Formula  Space group  Case  Functional  Remark  Result
Cu2GaAlS3Se  P1, No. 1  -  r2SCAN  without LO-TO splitting  maximum zone-center phonon frequency (no LO-TO splitting) 432 cm-1
lead disulfide  Fd-3m, No. 227  -  MACE-MPA-0 (machine-learned potential)  -  lowest zone-center optical phonon frequency (negative if imaginary) 31.38 cm-1
Al3GaO6  Cm  -  r2SCAN  -  volume 9.7 Å3/atom
AgIn4AlSe8  P-42m, No. 111  -  DD-r²SCANH  -  calculated minimum direct band gap 1.812 eV
Al2PAs  P-4m2, No. 115  -2% biaxial strain in the (110) plane  HSE06  -  calculated minimum direct band gap 1.975 eV
Sn2TiSiO6  R3, No. 146  -  rVV10  -  reciprocal of the direction-averaged inverse hole effective mass 0.470 m0; GH 30.73 GPa; polycrystalline Young's modulus (Hill) 75.63 GPa; elastic tensor component C11 190.8 GPa; elastic tensor component C12 67.29 GPa
Ga2Al3P2Sb3  R3m, No. 160  -  r2SCAN  -  lowest zone-center optical phonon frequency (negative if imaginary) 38.56 cm-1; isotropic average of the lattice thermal conductivity tensor at 300 K 24.26 W m⁻¹ K⁻¹; phonon thermal conductivity perpendicular to the c-axis at 300 K 28.20 W m⁻¹ K⁻¹; orientation-averaged phonon thermal conductivity at 300 K for isotopically pure material 24.79 W m⁻¹ K⁻¹
Nb4SiGe3Se4  I-42m, No. 121  -  rVV10  -  electronic DOS in a window of about ±0.4 eV centered on the Fermi energy 0.491 states/eV per atom; GH 35.02 GPa; polycrystalline Young's modulus (Hill) 87.71 GPa; maximum zone-centre vibrational frequency of the computational cell 383.2 cm-1; Poisson's ratio νH in the Hill approximation 0.252